{"formula": "Cu3Ni2", "sg": "Immm", "case": "ε_biax = +2% in the (100) plane", "xc": "HISS", "remark": "doubtful: the cells may be in different spin or electronic states, so their differences needn't come from the stated change", "density of states within about 0.2 eV of the Fermi energy [states/eV per atom]": 0.245, "electron spin polarization in an energy window around EF [%]": -13.68, "maximum local spin moment [μB]": 0.978, "energy difference ΔE with respect to the unstrained lattice [meV/atom]": 42.23}